Simulation summary

Within rVV10, rock-salt InN in Fm-3m (remark: doubtful) is found to have a density of states N(E) averaged over approximately EF ± 0.2 eV of 0.032 states/eV per atom. Within DFT (PBE), W₂Si₃C₅ in P3m1 is found to have a density of states N(E) averaged over approximately EF ± 0.2 eV of 0.353 states/eV per atom. Within rSCAN, InGaBiI in P6₃mc (remark: doubtful) is found to have a density of states N(E) averaged over approximately EF ± 0.2 eV of 0.070 states/eV per atom. fluorite-type cobalt disilicide ((001) biaxial strain, ε = -2%) was studied in DFT (PBEsol), where its density of states N(E) averaged over approximately EF ± 0.2 eV equals 0.342 states/eV per atom, its mean magnitude of the group velocity on the Fermi surface equals 7.413 10⁵ m/s, its elastic strain energy equals 7.284 meV/atom and its average in-plane normal stress (+ tensile, − compressive) equals -4.629 GPa. Within r²SCAN+rVV10, WTi₃ in R3̄m is found to have a density of states N(E) averaged over approximately EF ± 0.2 eV of 1.704 states/eV per atom and a mean magnitude of the group velocity on the Fermi surface of 2.784 10⁵ m/s. CuBeP in P4/nmm was studied in WC, where its density of states N(E) averaged over approximately EF ± 0.2 eV equals 0.155 states/eV per atom. Within r2SCAN meta-GGA, NaSnP in P4/nmm (on the lattice of NaZnP) is found to have a density of states N(E) averaged over approximately EF ± 0.2 eV of 0.660 states/eV per atom. HAsTe3 in R-3 was studied in vdW-DF, where its density of states N(E) averaged over approximately EF ± 0.2 eV equals 0.604 states/eV per atom. WO2 in P42/mnm (on the lattice of SnO2) was studied in WC, where its density of states N(E) averaged over approximately EF ± 0.2 eV equals 0.921 states/eV per atom. HfTiN₂ in P6̄m2 (+1% uniaxial deformation along [11̄00]) was studied in r²SCAN+rVV10, where its density of states N(E) averaged over approximately EF ± 0.2 eV equals 0.259 states/eV per atom. Within DFT (PBE), Ti₂NbS₂Se₄ in P3m1 (cell parameters taken from Ti₂VS₂Se₄) is found to have a density of states N(E) averaged over approximately EF ± 0.2 eV of 0.415 states/eV per atom. NbMo₂ in P3̄m1 was studied in DFT (PBEsol), where its density of states N(E) averaged over approximately EF ± 0.2 eV equals 0.536 states/eV per atom and its mean magnitude of the group velocity on the Fermi surface equals 7.585 10⁵ m/s.